{"formula": "SrGa2(P2O7)2", "sg": "P-1, #2", "xc": "DFT (r2SCAN)", "wavenumber of the highest-lying longitudinal polar phonon [1/cm]": 1281}
{"formula": "praseodymium gold antimonide (Pr3Au3Sb4)", "sg": "I-43d, #220", "xc": "r2SCAN+rVV10", "remark": "without LO-TO splitting", "highest optical phonon frequency at Γ [1/cm]": 159}
{"formula": "MgV2O4", "sg": "I41/a", "case": "at 300 K", "xc": "r2SCAN+U", "phonon frequency at which cumulative κ_lat reaches 50% of the total [1/cm]": 91, "phonon frequency at which cumulative κ_lat reaches 90% of the total [1/cm]": 191}
{"formula": "Y2Te2Se", "sg": "Ibam, #72", "xc": "r2SCAN+rVV10", "remark": "has imaginary modes; without LO-TO splitting", "highest optical phonon frequency at Γ [1/cm]": 232}
{"formula": "barium strontium magnesium antimonide (BaSrMgSb2)", "sg": "Cmc2_1, #36", "case": "holes", "xc": "r2SCAN with spin–orbit coupling", "remark": "The undoped crystal's own electrons and holes change the coefficient by 10 μV/K or more up to 10¹⁸ per cm³ at 900 K, and the second set's often at heavier doping and lower temperature too. Those values hang on the gap, and on giving electrons and holes the same relaxation time. r2SCAN usually makes a gap too narrow. HSE06 gives these bands a gap of 0.87 eV", "Seebeck coefficient α for a doping density of 1e+18/cm³ at 600 K [μV K⁻¹]": 508, "Seebeck coefficient α for a doping density of 1e+19/cm³ at 600 K [μV K⁻¹]": 316, "Seebeck coefficient α for a doping density of 1e+20/cm³ at 600 K [μV K⁻¹]": 158, "Seebeck coefficient α for a doping density of 1e+21/cm³ at 600 K [μV K⁻¹]": 49}
{"formula": "double perovskite Sr2LuIrO6", "case": "for T = 600 K", "xc": "DFT (r2SCAN)", "median mean free path of heat-carrying phonons [nm]": 10, "median vg (heat carriers) [km/s]": 2.6, "median τ of heat-carrying phonons [ps]": 3.6}
{"formula": "W3Te2Se4", "sg": "P-6m2, #187", "xc": "r2SCAN+rVV10 and r2SCAN", "frequency of the most intense IR-active phonon [1/cm]": 202, "IR intensity of the most intense mode [km/mol]": 129, "IR intensity summed over all modes [km/mol]": 187, "wavenumber of the highest-lying longitudinal polar phonon [1/cm]": 302}
{"formula": "Ga2SeS2", "sg": "Imm2", "xc": "HSE06 with spin–orbit coupling", "intrinsic thermopower at 900 K with a scattering rate proportional to the density of states [μV K⁻¹]": -903}
{"formula": "Ba2GeP2", "sg": "P21/c", "xc": "r2SCAN+rVV10", "average self-force constant of Ba [N/m]": 68, "average self-force constant of Ge [N/m]": 166, "average self-force constant of P [N/m]": 99}
{"formula": "KVP2S7", "sg": "C2, #5", "xc": "hybrid DFT (HSE06)", "electronic contribution to the dielectric constant": 4.66, "optical index n": 2.16, "optical anisotropy Δn": 0.451, "reflectivity below the band gap": 0.135, "electronic polarisability [Å³ per formula unit]": 35.0}
{"formula": "silver copper indium telluride (AgCu3In4Te8)", "sg": "P1, #1", "xc": "DFT (r2SCAN)", "temperature coefficient of the valence band edge at 300 K (fixed lattice) [meV/K]": -0.02, "VBM ZPR (fixed lattice) [meV]": 5, "electron–phonon renormalisation of the valence band maximum at 300 K with fixed lattice parameters [meV]": -2}
{"formula": "ZrTi3Sb2P2", "sg": "P3m1", "xc": "DFT (r2SCAN)", "Eliashberg coupling constant λ": 0.15, "share of the total EPC constant due to the three lowest-frequency phonon branches [%]": 12, "superconducting Tc [K]": 0.00, "Tc (anisotropic) [K]": 0.00, "γ (with electron-phonon mass enhancement) [mJ/(K² mol of formula units)]": 7.2, "electronic density of states N(EF) for both spin directions [per eV per atom]": 0.33}